DFT results

compound; space group; functional; formation energy [eV/atom]
SnO·2H2O; No. 36; r2SCAN+rVV10; -1.1
LiYSiO4; No. 62; r²SCAN; -3.3